{"compound": "low-density a-InGaZnO₄ (ρ = 4.75 g/cm³)", "system": "Ga atom (neighbours O at 1.78, 1.88, 1.89 and 1.92 Å; nearest metal Ga at 2.97 Å; 2.87 Å from the defect) at interstitial H (charge +1; as a hydroxyl; nearest metals Ga at 2.3 Å, Ga at 2.6 Å, In at 2.7 Å, Ga at 2.9 Å and Ga at 3.1 Å)", "method": "r²SCAN ΔSCF", "remark": "not checked against measurements; a learned potential made the glass; includes a lasting rearrangement of the glass; without the cell's charged background, about 0.2 eV higher per unit of positive charge", "core-level Ga 2p binding-energy shift (relative to its element's mean in the defect-free film) [eV]": 0.26}
{"compound": "amorphous In-Ga-Zn oxide (In:Ga:Zn = 3:1:1)", "system": "Ga atom (neighbours O at 1.84, 1.86, 1.91, 1.99 and 2.13 Å; nearest metal Ga at 2.95 Å), defect-free, quenched sample 1", "method": "LAK ΔSCF on r²SCAN geometries", "remark": "not checked against measurements; a learned potential made the glass", "core-level Ga 2p binding-energy shift (relative to its element's mean in the defect-free film) [eV]": -0.19}